Simulation summary

[DFT (r2SCAN)] a-InGaZnO₄ (low density, 5.24 g/cc), O atom (bonded to 2 In, 1 Ga and 1 Zn; 3.09 Å from the defect) at an O vacancy holding one H (charge -1; as H on metal; the missing O was bonded to 2 In and 1 Ga; nearest metals In at 1.6 Å, In at 2.0 Å, In at 2.9 Å, In at 3.5 Å and Ga at 3.5 Å) (remark: such values missed their lab check; a learned potential made the glass; metals trap two of the electrons, and in HSE06 such forms are almost never as stable as charge +1): quadrupole coupling C_Q of ¹⁷O = 1.86 MHz, field-gradient asymmetry η = 0.52
[hybrid DFT (HSE06)] GaN (gallium nitride), Fe-for-Ga substitution adjacent to a Ga vacancy, charge -2, spin 3, about C1 symmetry, nucleus: Ga with 4 N at 1.86 to 1.98 Å, 3.13 Å from the atom with the most spin, mean of 2 alike (remark: the isotropic part lacks core polarization): isotropic ⁶⁹Ga hyperfine coupling a = 12.9 MHz, axial ⁶⁹Ga hyperfine coupling b (A∥ = a + 2b) = 1.42 MHz
[ωB97M-V//ωB97X-D3(BJ)] gas-phase ion-pair formation e⁻ + mmp → CH3OCH2C(CH3)2⁺ + O⁻ + e⁻, parent molecule: 1-methoxy-2-methyl-2-propoxyl radical (remark: not checked against measurements): thermochemical threshold energy at 0 K = 9.07 eV
[RPBE//r²SCAN+rVV10] amorphous Al2O3 with 7.2 F per nm², reaction Al(Me2amd)* + F* + H(Me2amd)(g) → Al(Me2amd)2* + HF(g) (Me2amd = N,N'-dimethylacetamidinate) at a top Al atom (originally bonded to 2 O and 2 F), 1.11 nm² cell (remark: not checked against measurements; crowded by its periodic images; one patch of a glass that a learned potential made; the surface is metastable, as it has a lower form): reaction energy of the ligand's uptake = 1.51 eV